Calculated properties

compound; case; method; remark; apparent activation barrier, referenced to the gas-phase reactant [eV]; transition-state energy relative to that on the clean surface, both referenced to the gas phase [eV]
reaction Ru(cod)(CO)3* → Ru(cyclo[CCH2CH2CHCHCH2CH2CH])(CO)3* + H* on Ru(0001) precovered with 7.5 NH per nm²; 1.59 nm² cell, cod: 1,5-cyclooctadiene; rev-vdW-DF2; "this method missed its lab check on clean surfaces' barriers; the layer has a lower arrangement that the search missed; the barrier may be too high, as the path starts above the reactants' lowest state; the saddle has no imaginary mode on a rigid slab"; -2.14; 1.61
bond-breaking step MoO2I2* → MoOI2* + oxygen adatom on molybdenum (321) with a preadsorbed CH3 density of 7.2 nm⁻²; 1.11 nm² cell; optB88-vdW//rev-vdW-DF2; "the same calculation in rev-vdW-DF2 missed its lab check on clean surfaces' barriers; the saddle has no imaginary mode on a rigid slab; the layer rearranges into a higher form than its reference, and a lower one may exist; the search may have missed a lower arrangement of the layer"; -3.23; 3.52